DFT results

HSE06+D3 gives a 2D form of ordered Hf0.5Zr0.5SSe (space group P2_1/m, no. 11) (number of layers: 4) a cleavage energy Ecl of 0.26 J/m^2.
DFT (LDA) predicts that silicon on the tellurium site (SiTe) in Sb2Se2Te (space group R3m, no. 160) (25% Si-doped) has a calculated E_gap (HOMO-LUMO) of 0.000 eV.
DFT (r2SCAN) predicts that Ga substituting for Ge in Ca2GeO4 (space group Fddd) (1 in 6) has a net spin magnetisation per cell of 1 μ_B and a maximum spin magnetic moment on a single atom of 0.178 μ_B.
hybrid DFT (HSE06) gives a (100)-oriented CaO4W surface (space group I4_1/amd, no. 141) (slab thickness = 11.0 Å) a valence band maximum below the vacuum level of 8.64 eV.
DFT (r2SCAN) gives a (110)-oriented InSr4Zn surface (space group P4/mmm, no. 123) (slab thickness = 5.6 Å) a DOS near EF (about ±0.2 eV) of 0.876 states/eV per atom.
SOGGA gives the (10-11) surface of AgCu2Sn4 (space group R-3m) (3.7 Å film) (remark: doubtful: it includes the strain energy of another functional's geometry) a surface energy γ of 0.67 J/m^2.
hybrid DFT (HSE06) gives CsF6Pd (space group R-3m, no. 166) a DOS near EF (about ±0.4 eV) of 0.754 states/eV per atom.
vdW-DF-cx predicts that Cu substituting for Ag in Ca4AuAg2 (space group R-3m) (1 in 8) (remark: doubtful: it includes the strain energy of another functional's geometry) has a substitution energy E_sub of 0.61 eV.